Simulation summary

* PdMoV2, film, in (110) orientation,, roughly 11 angstroms thick: DFT-HSE06 work function 4.41 eV
* V5Au (Cmmm), (100) surface, 8.7 Å film: r²SCAN+SOC work function 4.86 eV
* TiWCu (P4/nmm), (100) surface, 6.3 Å film: DFT-PBEsol work function 4.05 eV
* Ag7Cu2 (R-3), (0001) surface, 13.6 Å film: r²SCAN+rVV10 work function 4.53 eV
* In5Ag, film, in (010) orientation,, ≈13 Å thick, In → Ga substitution at the outermost In sites: DFT-r2SCAN (remark: doubtful) work function 4.54 eV
* tetragonal SnAuCu (I4/mmm, #139), (100)-oriented surface, 4.1 Å thin film: DFT (LDA) work function 4.40 eV
* tetragonal Ga3Zr5 (I4/mcm, #140), (101)-oriented surface, 7.2 Å thin film: DFT-HSE06 work function 3.70 eV
* Pd2LaMgGe2, film, in (10-10) orientation,, ca. 8 Å thick, in the ordered crystal's own setting, outermost Pd sites occupied by Ni: DFT-r2SCAN work function 3.65 eV
* ZrNi2Sn (P63/mmc), (10-10) surface, 3.7 Å film: DFT-r2SCAN work function 3.63 eV
* orthorhombic RuWV4 (Cmmm, #65), (100)-oriented surface, 4.2 Å thin film: DFT-r2SCAN work function 4.63 eV
* tetragonal Mn2LuGe2 (I4/mmm, #139), (100)-oriented surface, 3.8 Å thin film: DFT-PBEsol work function 4.46 eV
* Ca4La2As3O2 (I4/mmm), (101) surface, 4.4 Å film: DFT-PBEsol work function 2.28 eV